Computed values

formula; symmetry; system; functional; remark; result
4H-SiC; P63mc; interstitial C next to interstitial C, 4H polytype, charge +1, spin 1/2, about Cs symmetry, nucleus: C with 4 Si at 1.80 to 1.90 Å, 2.8 Å from the atom with the most spin, mean of 2 alike; r2SCAN on HSE06 geometries; in a test radical the isotropic part was over 25% off the all-electron value; "¹³C Fermi contact term a 22.1 MHz; b(¹³C) (where A∥ = a + 2b) 7.28 MHz"
baddeleyite-type hafnium(IV) oxide; -; N_i center, charge +2, spin 1/2, about C1 symmetry, nucleus: Hf with 7 O at 2.06 to 2.27 Å and 1 N at 2.40 Å, 2.4 Å from the atom with the most spin; HSE06; the isotropic part lacks core polarization; "isotropic hyperfine coupling constant of ¹⁷⁷Hf -8.18 MHz; ¹⁷⁷Hf anisotropic hyperfine parameter b (A∥ = a + 2b) -0.67 MHz"
Ru at the Mo/TiN coincidence phase boundary, (110) plane of Mo against the Ti-terminated (111) plane of TiN; -; area per solute 0.98 nm², supercell with 14:13 surface cells, rotation angle 0.8°, in-plane strains in TiN of 0.2% and -2.7%; r2SCAN; "not checked against measurements; an idealized interface, with no sites tried inside the TiN"; solute free-surface segregation energy, TiN fracture surface vs bulk Mo substitutional site (negative if favourable) -0.36 eV
indium gallium zinc oxide; P2/m, #10; Al_Zn–O_i center, row-ordered Ga/Zn, charge state +1, at the O site coordinated by 2 Ga (1.89–1.90 Å) and 2 Zn (1.99–2.34 Å); r2SCAN; -; "q_Bader(Ga) for one atom 3.4 Å from the defect center 1.93 e; q_Bader(O) for one atom 3.4 Å from the defect center -1.29 e; q_Bader(O) for one atom 3.6 Å from the defect center -1.29 e; q_Bader(O) for one atom 4.0 Å from the defect center -1.30 e"
the aqueous cleavage of the Mo-O bond of MoO2(OH)-OMoO2OH (a cluster model of MoO3) by H2O2 (keeping its O-O bond); -; 3 further explicit waters, etchant at 1 mol/L, a path on which the metal first binds the new group; LC-ωPBE-D3(BJ)/SMD//B3LYP-D4; "this method missed its lab check; no saddle was found, so a constrained structure stands in for it; includes the metal's uptake of water; the metal may hold too few waters; forms with a further bridge, which can be much lower, were left out"; Gibbs free energy of the first transition state (Mo-O bond formation) relative to the separated reactants at 25 °C 27.3 kJ/mol
Ga2O3 in the amorphous phase; -; "Ga atom (bonded to 4 O; 3.77 Å from the defect) at an O vacancy holding one H (charge -1; as H on metal; the missing O was bonded to 3 Ga; nearest metals Ga at 1.1 Å, Ga at 1.6 Å, Ga at 2.5 Å, Ga at 3.1 Å and Ga at 3.4 Å)"; HSE06 on r2SCAN geometries; "such values missed their lab check; a learned potential made the glass; metals trap two of the electrons, and in HSE06 such forms are almost never as stable as charge +1"; ⁷¹Ga QCC (C_Q) -17.5 MHz
NaCl-type lanthanum monobismuthide; -; cell and coordinates from the r²SCAN meta-GGA; LAK; "without dispersion, so weakly bound layers or chains may lie too far apart; its Fermi surface is small, so slight doping could change this greatly"; average Fermi velocity 5.04 ×10⁵ m/s
3-layer stack of H-MoTe2 in AbA BcB CbC stacking; -; sites labeled bottom to top, uppercase for anions and lowercase for cations; optB86b-vdW; not checked against measurements; "vertical distance between the adjacent surface atomic planes of layers 1 and 2, counted from the bottom 3.449 angstrom; vertical distance between the adjacent surface atomic planes of layers 2 and 3, counted from the bottom 3.406 angstrom"
one Cu atom on free-standing monolayer 1H-WSe2 with a vacancy of one W and three of its Se neighbours (cut from the upper face); -; where it lands from below; r2SCAN+rVV10; this method missed its lab check; atom height above the monolayer mid-plane -0.26 angstrom
otherwise H-covered Si(001)-2×1; -; "band of the wag of GeH2 bonded to two Si (mixed with the twist of GeH2 bonded to two Si; one mode per cell) at the reacting site before the step Cl* + H* → HCl(g) (with both atoms from the first of two neighbouring top atoms that aren't dimerised (SiH-Cl and GeH-H); each site atom also has an outer H), 2.4 nm² cell"; r2SCAN+rVV10; -; "harmonic vibrational wavenumber ν̃ 590 cm-1; vibrational wavenumber in the harmonic approximation with hydrogen exchanged for deuterium 423 cm-1"
substitutional antimony impurity on a host site 4.6 Å below the stepped (211) face of iridium; -; -; rev-vdW-DF2; this method missed its lab check on pure metals; substitution energy E_sub with SbH3 gas minus 3/2 H2 as the Sb reservoir and solid Ir as the Ir reservoir -0.03 eV
anatase TiO2 supercell of 8 formula units with 1 In and 1 P substituting for Ti; -; energetically most favorable arrangement found, no external stress, Cm space group, axes of the anatase parent cell with a ≤ b; PBEsol; "the same calculation in r2SCAN+rVV10 missed its lab check; the cell is polar, so this may be a frozen ferroelectric's response"; "soft-mode frequency along the a axis 164 cm-1; soft-mode frequency (E ∥ b) 226 cm-1; soft-mode wavenumber along c 221 cm-1; ratio of the soft-mode dielectric strength to the ionic permittivity along a 0.21; b-axis soft-mode contribution normalized to the b-axis ionic dielectric constant 0.10; proportion of the ionic dielectric response along c arising from the soft phonon 0.15"
the gas-phase reaction SiMe3(NHSiMe3) → SiMe3 + NHSiMe3; -; -; a collision-limit estimate on CCSD(T)//PBE0-D3(BJ); not checked against measurements; "maximum possible log10 k∞ at 200 °C, k∞ in s⁻¹ -33.1; maximum possible log10 k∞ at 300 °C, k∞ in s⁻¹ -23.8; maximum possible log10 k∞ at 400 °C, k∞ in s⁻¹ -17.3"
gaseous PdMe2⁻; -; doublet, anion of: dimethylpalladium; ωB97X-D3(BJ); -; "center-to-ligand Pd-C separation 2.131 angstrom; bond angle ∠(C–Pd–C) 180 °"
OH-terminated m-ZrO2(-111) (4.5 bridging OH nm⁻²); -; "Br atom (bonded to Zr of the surface; accepting 2 H bonds from O) of reacted HBr (split into Br (on Zr) and H (on O)), coverage = 0.75/nm2"; r2SCAN on r2SCAN+rVV10 geometries; other products may be lower; "Br Bader charge (ground state) -0.72 e; final-state partial charge on Br from Bader analysis, including the charge of the core hole 0.04 e; core-hole-induced increase in the adsorbate's Bader electron count (overestimates CT) 0.24"
amorphous In-Ga-Zn-O (In:Ga:Zn = 4:2:3); -; "O atom (bonded to 1 In, 1 Ga and 1 Zn; 3.68 Å from the defect) at an O vacancy (charge +2; the missing O was bonded to 2 In and 2 Zn; nearest metals Zn at 2.3 Å, In at 2.5 Å, Zn at 2.6 Å, In at 3.1 Å and In at 3.3 Å)"; r2SCAN; "not checked against measurements; a learned potential made the glass; without the cell's charged background, about 0.2 eV higher per unit of positive charge; with the core hole its sign may differ"; "initial-state O 1s core-level binding energy shift relative to the O average in the defect-free film 0.28 eV; initial-state chemical shift of the O 1s XPS binding energy from the same atom's defect-free value 0.25 eV"
amorphous In-Ga-Zn-O (In:Ga:Zn = 1:1:2); -; "Zn atom (bonded to 3 O; to 4 O without the defect; 3.48 Å from the defect) at an O vacancy holding two H (charge 0; as two H on metals; the missing O was bonded to 3 In and 1 Zn; nearest metals In at 2.1 Å, Zn at 2.3 Å, In at 2.5 Å, In at 2.6 Å and Zn at 3.4 Å)"; r2SCAN; "not checked against measurements; a learned potential made the glass; includes a lasting rearrangement of the glass; with the core hole its sign may differ"; "initial-state Zn 1s core-level binding energy shift relative to the Zn average in the defect-free film 0.88 eV; initial-state chemical shift of the Zn 1s XPS binding energy from the same atom's defect-free value 0.85 eV"
zincblende Al0.67Sc0.33N containing substitutional Be (8.33 at.%, cation basis) and O (8.33 at.%, anion basis); -; relaxed lattice parameters and positions (zero stress), one Al28Sc16Be4N44O4 SQS, no configurational averaging; r2SCAN; not checked against measurements; a-axis length 4.514 angstrom
transition state of the gas-phase oxidative addition Ir(acac)(cod) + HI → IrH(acac)(cod)I; -; "singlet path; acac: acetylacetonate, cod: 1,5-cyclooctadiene"; ωB97X-D3(BJ); -; "length of the breaking I–H bond 1.89 angstrom; Mayer bond order (MBO) of the I–H bond being broken 0.50; distance between the Ir and I atoms of the bond being made 3.05 angstrom; Mayer bond order of the forming Ir-I bond 0.41; distance between the Ir and H atoms of the bond being made 1.66 angstrom; Mayer bond order of the forming Ir-H bond 0.47"
SiBCN glass (H atomic fraction 8%, model stoichiometry Si28B24N54C8H10); -; one triplet O2 molecule; r2SCAN on r2SCAN+rVV10 geometries; "not checked against measurements; the glass is a bond-switching model; the search can miss sites where the gas takes an electron or reacts; for the intact gas, which may also react with the glass; may be too low, as a cell with no path isn't counted; in some cells counted from a lower form of the glass, or another electronic state may be lower, or the gas reacts beyond the saddle, or the gas is partly an ion, which semilocal DFT favours, or some of the gas's spin passes to the glass"; median of ETS − E_min for diffusion over 4 cells (TS: highest point of the easiest path through the glass, min: lowest-energy site) 1.42 eV
amorphous Al2O3 surface with OH at an areal density of 7.2 nm⁻²; -; "surface O atom (bonded to H and 2 Al; donating an H bond to O; 3.4 Å below the adsorbate-free surface's top heavy atom) beside reacted HF (split into F (on Al) and H (on O)), coverage = 0.90/nm2"; PBEsol ΔSCF on r2SCAN+rVV10 geometries; "its lab check passed, but had no case like this; one small patch, and a learned potential made the glass; the surface is metastable, as it has a lower form; other products may be lower"; "O 1s core ionization energy (relative to the vacuum level of the surface with no adsorbate, calibrated using one experimental peak) 537.03 eV; O 1s chemical shift referenced to the substrate's own O 1s line 0.99 eV"
amorphous In-Ga-O with In:Ga = 1:1; -; "O atom (bonded to 2 In and 2 Ga; 3.45 Å from the defect) at an O vacancy holding two H (charge +2; as one H on metal and a hydroxyl; the missing O was bonded to 1 In and 2 Ga; nearest metals Ga at 1.6 Å, In at 2.1 Å, Ga at 2.7 Å, Ga at 3.0 Å and In at 3.2 Å)"; r2SCAN; "such values missed their lab check; a learned potential made the glass"; "oxygen-17 quadrupolar coupling C_Q 2.70 MHz; quadrupolar asymmetry parameter ηQ 0.70"
gaseous SiF(OH)2⁻; -; singlet, anion of: fluorodihydroxosilicon; ωB97X-D3(BJ); -; "Hirshfeld charge on Si -0.07 e; Hirshfeld charge on F -0.33 e; Hirshfeld charge of the least positive hydroxo (OH) ligand -0.31 e; highest net Hirshfeld charge of any hydroxido ligand -0.30 e"
the aqueous reaction H3PO4 + Si(OH)3(OB(OH)2) → Si(OH)3(OP(O)(OH)2) + B(OH)3; -; undissociated molecules at 1 mol/L in pure water, no explicit solvent; DLPNO-CCSD(T)/CBS//B3LYP-D4 plus ωB97M-V/SMD solvation; checked against only a few measurements; ΔG_rxn at 25 °C -3.8 kJ/mol
carbon; Fd-3m, #227; Ge substituting for C at an intrinsic stacking fault (ISF) on (111), in the q = 0 charge state; HSE06 on r2SCAN geometries (VASP); not checked against measurements; E_seg at the site nearest the fault plane, negative for binding -0.490 eV
dissociation of adsorbed SiHI into SiI* and H* on Si-terminated t-WSi2(112) (tetragonal); -; -; harmonic transition-state theory on rev-vdW-DF2; "this method missed its lab check on barriers; the barrier may be too low, as DFT didn't follow the whole path"; "base-10 logarithm of the forward reaction rate constant in s⁻¹ at 200 °C 7.3; base-10 logarithm of the forward reaction rate constant in s⁻¹ at 300 °C 8.3; base-10 logarithm of the forward reaction rate constant in s⁻¹ at 400 °C 9.0; log10 of the reverse reaction rate per site in s⁻¹ at unit coverages and 300 °C 6.6"
bare W(110); -; "surface W atom (bonded to 10 W, and to Ru of the adsorbate; level with the adsorbate-free surface's top heavy atom; one of 4 alike) beside the adsorbed product of the step RuCp2 → Ru(C5H5)* + C5H5*, coverage 0.88 per nm²"; r2SCAN+rVV10; the product may have lower forms; "length of the shortest tungsten–tungsten bond 2.72 angstrom; longest W–W bond length 3.25 angstrom; surface–adsorbate W–Ru bond length 2.44 angstrom"
dried amorphous SiO2, with strained, exposed Si and 1.4 free OH per nm²; -; reaction SnCl4 → SnCl3* + Cl* (opening one of the surface's Si-O bonds), 1.45 nm² cell; r2SCAN+rVV10; "one patch of a glass that a learned potential made; the slab has a lower form"; "Sn–O bond length of the newly formed bond in the product 1.93 angstrom; Cl–Si bond length of the newly formed bond in the product 2.04 angstrom"
ferroelectric lithium metaniobate; R3c, #161; As_Nb center; r2SCAN with HSE06 band edges; "the host's gap is unsure; the carriers probably lie mostly on the host's atoms"; "(0/2−) level relative to the valence band maximum 3.67 eV; (0/2−) level's depth below the conduction band minimum 1.36 eV"
Ti(NH)Br4* → TiBr4* + NH* on N/Ti-terminated TiN(100); -; -; harmonic transition-state theory on optB88-vdW//rev-vdW-DF2; the same calculation in rev-vdW-DF2 missed its lab check on barriers; "base-10 logarithm of the forward reaction rate constant in s⁻¹ at 200 °C -9.8; base-10 logarithm of the forward reaction rate constant in s⁻¹ at 300 °C -5.8; base-10 logarithm of the forward reaction rate constant in s⁻¹ at 400 °C -3.1; log10 of the reverse reaction rate per site in s⁻¹ at unit coverages and 300 °C -3.3"
appearance of F⁺ from gaseous IrFCl3 under electron impact (co-products: IrCl3 + 2 e⁻); -; -; ωB97M-V//ωB97X-D3(BJ); not checked against measurements; thermodynamic energy threshold E_thr at 0 K 20.48 eV
magnesium monoxide; Fm-3m, #225; O recoil, PKA coordinated by 6 Mg, 184-atom supercell, 0 K, recoil direction [0.2 -0.44 1], 26° from the direction to a bonded neighbor, impact parameter 0.8 Å with the Mg atom 4.6 Å ahead; r2SCAN molecular dynamics; this method missed its lab check in oxides; "displacement threshold Td for residual damage of any type 41.0 eV; minimum recoil energy to create a vacancy–interstitial pair of either the recoiling atom or another atom 41.0 eV"